diamond cubic Si (Fd-3m), Y in an interstitial position, charge +2, spin 1/2, about C3v symmetry, nucleus: Si with 4 Si at 2.31 to 2.54 Å and 1 Y at 2.55 Å, 2.55 Å from the atom with the most spin by r2SCAN on HSE06 geometries → net spin within the atom's Voronoi cell 0.026 electrons